Calculated properties

InN (indium(III) nitride); PBEsol on HSE06 bands + SOC; one-third of the trace of the electron mobility tensor at 300 K 4924 cm²/Vs; μ_e in the basal plane at 300 K 5156 cm²/Vs; electron mobility (∥ c, 300 K) 4462 cm²/Vs; average electron mobility μ_e parallel to the strain plane at 300 K 5156 cm²/Vs; out-of-plane electron mobility at 300 K under in-plane strain 4462 cm²/Vs; hole mobility μ_h at 300 K (averaged over directions) 51.69 cm²/Vs [experiment: electron mobility = 3200 cm²/(V s) (wurtzite), electron mobility = 3100 cm²/(V s) (300 K), electron mobility = 3200 cm²/(V s) (wurtzite, 298 K, low doping), hole mobility = 30 cm²/(V s) (wurtzite, 300 K)]
rock-salt strontium sulphide, +1% uniaxial strain along [001]; PBEsol on HSE06 bands + SOC; one-third of the trace of the electron mobility tensor at 300 K 53.97 cm²/Vs; electron mobility along the stress direction at 300 K 55.03 cm²/Vs; average μ_e perpendicular to the stress direction at T = 300 K 53.44 cm²/Vs
antifluorite rubidium sulphide, at 6 GPa; PBEsol on HSE06 bands + SOC; one-third of the trace of the electron mobility tensor at 300 K 95.14 cm²/Vs
AlBNAs [R3m], -1% biaxial strain in the (0001) plane; PBEsol on HSE06 bands + SOC; one-third of the trace of the electron mobility tensor at 300 K 403.2 cm²/Vs; average electron mobility μ_e parallel to the strain plane at 300 K 375.6 cm²/Vs; out-of-plane electron mobility at 300 K under in-plane strain 458.6 cm²/Vs